Computed values

Formula  Space group  Case  Functional  Calculated Eg [eV]
TiSi2C3  P63mc  -  GW (G₀W₀@PBE)  1.74
MoSeTe  P-6m2  (0001)-plane biaxial strain: +2.25%, cell clamped out of plane  HSE  0.69